methyl-terminated amorphous SiO<sub>2</sub> with residual OH (2.8 Si-CH<sub>3</sub> and 1.4 OH per nm²), a model of SiOCH, reaction [C6H14Si]H* + RuO4 → [C6H14Si]ORuO2(OH)* at a full inhibitor layer of butyl(dimethylamino)dimethylsilane (bound by SiMe2(nBu)(NMe2) + H* → SiC6H15* + C2H7N; 0.7 per nm²), 1.45 nm² periodic slab, gas held at 10 Pa by transition-state theory on rev-vdW-DF2//r2SCAN+rVV10 (remark: not checked against measurements; one patch of a glass that a learned potential made; the slab may have a lower form; with estimated vibrations) → lg(r<sub>net</sub> / s⁻¹) per site, competing pathways excluded, T = 150 °C -5.6, lg(r<sub>net</sub> / s⁻¹) per site, competing pathways excluded, T = 250 °C -4.7, lg(r<sub>net</sub> / s⁻¹) per site, competing pathways excluded, T = 350 °C -5.8
Ru (0001), bare, reaction [C5H14NSi]* + Ru(dmpd)2 → dmpd* + [C5H14NSi]Ru(dmpd)* (Ru(dmpd)2 = bis(2,4-dimethylpentadienyl)ruthenium) at a full inhibitor layer of (dimethylamino)trimethylsilane (bound by SiMe3(NMe2) → SiC5H14N* + ½ H2; 1.9 per nm²), 1.57 nm² periodic slab, gas held at 10 Pa by transition-state theory on optB88-vdW//r2SCAN+rVV10 (remark: not checked against measurements; from a constrained structure, not a true saddle; the final products' energy is unknown; with estimated vibrations) → lg(r<sub>net</sub> / s⁻¹) per site, competing pathways excluded, T = 150 °C -33.7, lg(r<sub>net</sub> / s⁻¹) per site, competing pathways excluded, T = 250 °C -27.8, lg(r<sub>net</sub> / s⁻¹) per site, competing pathways excluded, T = 350 °C -23.7